| crystal | space group | functional | remark | direction-averaged hole mass mh (harmonic mean) [m₀] |
|---|---|---|---|---|
| ScGaN2 | R-3m, rhombohedral | PBE | - | 0.644 |
| β-cristobalite-type germanium oxide | I-42d, tetragonal | rev-vdW-DF2 | doubtful | 5.261 |